Computed values

Compound, Space group, System, Functional, Remark, Result
theta-Al₂O₃, -, "Mg replacing Al complexed with an Al vacancy, charge -1, spin 3/2, on the Al site with 4 O at a mean 1.77 Å and the Al site with 6 O at a mean 1.93 Å, about Cs symmetry, nucleus: O with 3 Al at 1.93 to 1.97 Å, 8.94 Å from the atom with the most spin", r2SCAN on HSE06 geometries, the ground state is unsure, ¹⁷O nuclear quadrupole coupling e²Qq/h -12.5 MHz; spin-up minus spin-down electron count in the atom's Voronoi cell 0.739 electrons
rutile TiO₂, "P4₂/mnm, #136", "Fe replacing Ti, charge -1, spin 5/2, about D2h symmetry, nucleus: O with 2 Ti at 1.90 to 1.92 Å and 1 Fe at 2.00 Å, 2.0 Å from the atom with the most spin, mean of 4 alike", r2SCAN on HSE06 geometries, -, ¹⁷O nuclear quadrupole coupling e²Qq/h 1.58 MHz; spin-up minus spin-down electron count in the atom's Voronoi cell 0.118 electrons
monoclinic HfO₂, "P2₁/c, #14", "Mg replacing Hf complexed with Ta replacing Hf, charge -2, spin 1/2, about C1 symmetry, nucleus: O with 3 Hf at 2.11 to 2.26 Å and 1 Ta at 2.21 Å, 2.21 Å from the atom with the most spin", PBEsol on HSE06 geometries, "the sign means little, as η is near 1", ¹⁷O nuclear quadrupole coupling e²Qq/h 0.92 MHz
HfSiO₄, "I4₁/amd, #141", "B replacing Si complexed with a Si-on-Hf antisite, charge 0, spin 1/2, about C1 symmetry, nucleus: O with 1 Si at 1.68 Å and 1 Hf at 2.49 Å, with the most spin", DD-PBE0 on HSE06 geometries, "a lower, rearranged state exists; the sign means little, as η is near 1", ¹⁷O nuclear quadrupole coupling e²Qq/h 11.4 MHz